DFT (PBEsol) run on Y3AsS2 (P-3m1, trigonal), (11-20)-oriented surface, 5.9 Å thin film finished: surface energy = 1.27 J/m2
SevenNet-l3i5 (machine-learned potential) run on iridium nickel silicide (Ir3Ni5Si8) (Cm, monoclinic), Ir-site Pd (6-fold site), 1 in every 6 substituted finished: substitution energy = 0.40 eV
PET-OMat-S (machine-learned potential) run on intermetallic RuPtNi2 (P4/mmm, tetragonal) finished: elastic constant C44 = 131.0 GPa, Poisson's ratio (Hill average) = 0.310, longitudinal speed of sound in a polycrystal = 5.238 km/s, transverse speed of sound in a polycrystal = 2.751 km/s, elastic Debye temperature = 391.8 K
HISS run on Cs2ReFBr5 (I4mm), (100) surface, 11.2 Å film (remark: not the ground state) finished: magnetic moment = 0.33 μB/atom
optB88-vdW run on CsCl-type RuSi (Pm-3m) finished: density of states within about 0.4 eV of the Fermi level = 0.156 states/eV per atom
HSE06 hybrid DFT run on intermetallic Sc2IrAl (P4/mmm, tetragonal), (110)-oriented surface, 9.3 Å thin film (remark: doubtful: the k-mesh, or the interpolation on it, may be too coarse) finished: density of states within about 0.2 eV of the Fermi level = 0.450 states/eV per atom
HSE06@PBE run on tetragonal thallium monosulfide (I4/mcm, tetragonal), (101)-oriented surface, 5.1 Å thin film finished: calculated smallest direct gap = 2.296 eV [measured: TlS (TlS II, α-NaFeO2 type, R-3m): optical gap = 1.0 eV (298 K, metastable high-pressure phase, measured at ambient pressure; approximate, ±0.1 eV, optical absorption)]
r2SCAN meta-GGA run on Na5H4F (R-3m, rhombohedral) finished: lattice constant a = 3.355 Å, lattice constant c = 41.09 Å
HSE06 hybrid DFT run on intermetallic Y2PdGa2 (C2/m, monoclinic), (010)-oriented surface, 8.6 Å thin film finished: calculated band gap = 0.00 eV
MACE-MPA-0 (machine-learned potential) run on SrScPO (Pmc21, orthorhombic), neutral O vacancy, pure-element reservoirs, 32-atom supercell finished: formation energy = 6.81 eV
WC run on scandium gallium oxide (Sc6Ga2O) (Fm-3m, cubic) finished: formation energy = -1.03 eV/atom
r²SCAN+D3(BJ) run on HfPt4S4Se6 (Cm, monoclinic) finished: calculated smallest direct gap = 0.903 eV